With HSE06, we obtain for In<sub>19</sub>AlSb<sub>4</sub>As<sub>16</sub> in P1 a magnetic moment of 0.00 μB per atom. With PET-MAD corrected by r²SCAN, by classical dynamics, we obtain for Y<sub>3</sub>Bi<sub>13</sub>O<sub>24</sub> in R3 (element: O, temperature: 1200, vacancies: 2) a log10 of O's tracer diffusion coefficient (or its upper limit) at 1200 K with 2% of its sites empty, in dynamics under a potential corrected by DFT of -5.28 cm²/s, a log ionic conductivity of O (or its upper limit) at 1200 K with 2% of its sites empty of 0.12 log₁₀ of S/cm and an activation energy of O's diffusion with 2% of its sites empty, in dynamics under a potential corrected by DFT of 0.52 eV. With r²SCAN+rVV10, we obtain for Ga<sub>15</sub>PbSnSb<sub>15</sub> in Cm a density of 5.71 g/cm³, an energy above competing phases of 32 meV/atom and a cohesive energy of 3.08 eV/atom. Calculations on the ZnIn<sub>2</sub>SnN<sub>4</sub>(112) surface in I-42m with r²SCAN+rVV10 yield a surface energy of 1.61 J/m². Calculations on Ca<sub>2</sub>IrSi in R3m with r²SCAN+rVV10 yield a formation energy of -0.64 eV per atom. Calculations on NiTiF<sub>8</sub> in C2/c with r²SCAN+rVV10 yield a bulk modulus of 35 GPa. With r²SCAN+rVV10, we obtain for La(SH)<sub>2</sub>Cl in P2<sub>1</sub>/m a magnetic moment of 0.00 μB per atom. Calculations on RaNbO<sub>3</sub> in Amm2 with r²SCAN+rVV10 yield a magnetic moment of 0.00 μB per atom. With PBEsol, we obtain for the TiB<sub>2</sub>(112) surface in I4<sub>1</sub>/amd a work function of 4.59 eV. When TiB2 (P6/mmm) is measured, the work function is 3.95 eV (Richardson constant A = 35 A/cm2/K2, thermionic emission). Calculations on CaMg2Se3 in P-3m1 with DD-RSH-CAM with spin-orbit coupling yield a calculated excess of the least direct gap over the band gap by DD-RSH-CAM of 0.30 eV. With r²SCAN, we obtain for Y<sub>2</sub>Zr<sub>5</sub>O<sub>13</sub> in P1 a density of 5.81 g/cm³, an energy above competing phases of 7 meV/atom and a cohesive energy of 7.48 eV/atom. With r²SCAN, we obtain for Ba2Mg4Cu6Si3 in R-3m (remark: the magnetic order is undecided) a magnetic moment of 0.03 μB per atom. Calculations on Sr<sub>8</sub>CuNiFe<sub>2</sub>Ge<sub>4</sub>O<sub>24</sub> in P4mm with r²SCAN yield a formation energy of -2.21 eV per atom. With r²SCAN, we obtain for GaScBa2Se5 in Cmc21, orthorhombic a volume of 28.6 Å³ per atom. Calculations on V<sub>4</sub>HgC<sub>2</sub> in P-3m1 with r²SCAN yield a formation energy of -0.42 eV per atom. With r²SCAN, we obtain for Sc<sub>5</sub>Zr<sub>10</sub>HgB<sub>28</sub>Bi in P3m1 a volume of 11.2 Å³ per atom. Calculations on Rb<sub>3</sub>Nb<sub>8</sub>O<sub>12</sub> in I4/mmm with r²SCAN yield a formation energy of -2.32 eV per atom. With r²SCAN, we obtain for CdZnSi<sub>2</sub>P<sub>4</sub> in I-4 a density of 3.70 g/cm³, an energy above competing phases of 14 meV/atom and a cohesive energy of 3.51 eV/atom. Calculations on YNiF5 in C2/c with r²SCAN yield a formation energy of -3.46 eV per atom. With r²SCAN+rVV10, we obtain for the Cu<sub>2</sub>HfI<sub>6</sub>(100) surface in P2<sub>1</sub>/c a surface energy of 0.12 J/m². With the study of doping limits (r²SCAN, against HSE06's band edges), we obtain for Na2Zn3O4 in C2/c a p-type doping limit above the valence-band top of 0.56 eV and a n-type doping limit below the conduction-band bottom of 0.05 eV. With r²SCAN, with faces that a learned potential relaxed and DFT didn't, we obtain for CsCo<sub>6</sub>Ge<sub>8</sub> in P6/mmm a formation energy of a 5 nm particle, from slabs that a learned potential relaxed and DFT didn't of 0.097 eV per atom. With r²SCAN, we obtain for WPd<sub>12</sub> in Im-3 a density of 12.03 g/cm³, an energy above competing phases of 69 meV/atom, a cohesive energy of 4.40 eV/atom and a states at Fermi level of 0.76 per eV per atom. With r²SCAN+U+rVV10, we obtain for Ba<sub>8</sub>Ti<sub>6</sub>O<sub>19</sub>(O<sub>2</sub>) in Pm a density of 5.89 g/cm³ and an energy above competing phases of 24 meV/atom.